Simulation summary

r2SCAN+rVV10 predicts that the reaction MoCl5 → MoCl4* + Cl* at a full inhibitor layer of benzotriazole (bound by benzotriazole → C6H5N3*; 2.0 per nm²), less one molecule per cell, on clean W(110) (1.48 nm² supercell) has a Bader charge of the reacting Mo atom at the transition state of 1.03 e and a Bader charge of the reacting Cl atom at the transition state of -0.61 e.
r2SCAN+rVV10 gives the reaction C4H10N* → C4H9* + HN* at a full inhibitor layer of butylamine (bound by BuNH2 → C4H10N* + ½ H2; 5.9 per nm²) on clean Mo(110) (1.54 nm² supercell) a Bader charge of the reacting Mo atom at the transition state of 0.20 e, a Bader charge of the reacting C atom at the transition state of -0.10 e and a Bader charge of the reacting N atom at the transition state of -1.20 e.
r2SCAN+rVV10 gives the ligand transfer O* + COCl2 → O-COCl* + Cl*, which hands Cl to a top Mo atom (originally bonded to 6 O) on adsorbate-free α-MoO3(010) (1.29 nm² surface cell) (remark: the slab may be too thin) a Bader charge of the reacting Mo atom at the transition state of 2.80 e, a Bader charge of the reacting O atom at the transition state of -0.80 e, a Bader charge of the reacting C atom at the transition state of 1.54 e and a Bader charge of the reacting Cl atom at the transition state of -0.39 e.